Simulation summary

Crystal	Case	Theory	Remark	¹⁷O quadrupolar coupling constant C_Q [MHz]
non-crystalline InGaZnO₄ formed by cooling at 3 kelvin per picosecond	O atom (bonded to 1 Ga and 2 Zn; 3.61 Å from the defect) at an O vacancy (charge +2; the missing O was bonded to 3 In and 1 Zn; nearest metals In at 2.2 Å, In at 2.3 Å, In at 2.6 Å, Zn at 2.7 Å and Ga at 3.1 Å)	LAK on r2SCAN geometries	such values missed their lab check; a learned potential made the glass	4.73